We ran transition-state theory on optB88-vdW//r2SCAN+rVV10 (no better than guessing on published processes) on the initial uptake of bis(2,4-dimethylpentadienyl)ruthenium after the inhibitor aniline (100 Pa; a full layer wherever it stays) on bare Ru(0001) versus methylated amorphous SiO2 (a model of SiOCH), with 2.8 Si-CH3 and 1.4 OH per nm² (precursor at 10 Pa) (remark: r2SCAN+rVV10 missed its lab check on sticking probabilities; first steps on ideal surfaces, not a film's selectivity; one patch of a glass that a learned potential made; the slab may have a lower form; this approach missed its lab check on selectivity; uptake on Ru(0001) may be too high; uptake on SiOCH is rough) and found that its log10[uptake rate on Ru(0001) / uptake rate on SiOCH] at 150 °C is 2.6, its log10[uptake rate on Ru(0001) / uptake rate on SiOCH] at 250 °C is 1.6 and its log10[uptake rate on Ru(0001) / uptake rate on SiOCH] at 350 °C is 1.0.